Computed values

We ran PBEsol on the (11-20) surface of Ga2CO (space group R3m) (8.2 Å film) and found that its surface energy is 1.27 J m⁻².
When the (111) surface of LaBi3 (space group Pm-3m) (8.7 Å film) is calculated with r²SCAN, the DOS within ~0.2 eV of EF is 0.495 states/eV per atom.
We ran PBE on a (11-20) slab of tungsten dinitride (space group P-6m2) (5.8 Å thick) and found that its vacuum work function is 3.42 eV.
We ran MACE-MPA-0 (machine-learned potential) on a neutral O vacancy (site 1 of 3) in RuIr3O8 (space group Cmmm) (24-atom cell, from the pure elements) and found that its defect formation enthalpy ΔHf is 3.84 eV.
We ran HSE06@PBE on a V_Se× center (site 1 of 3) in ordered In0.25Ga0.75Se0.75S0.25 (space group P3m1) (32-atom simulation cell) and found that its theoretical width of the largest electronic gap close to EF is 1.113 eV and its theoretical E_gap (HOMO-LUMO) is 1.113 eV.
We ran PBEsol on a (010) slab of ordered In0.25Ga0.75As0.75Sb0.25 (space group Cm) (6.2 Å thick) and found that its IP is 4.93 eV.
We ran PBEsol on a V_Zr× center in zirconium diphosphide (space group Pnma) (P-rich limit, 24-atom supercell) and found that its defect formation enthalpy ΔHf is 1.86 eV.
We ran PBE+D3(BJ) on a freestanding sheet of ordered In0.5Ga0.5Se (space group P-3m1) (2 monolayers) and found that its theoretical E_gap is 1.08 eV.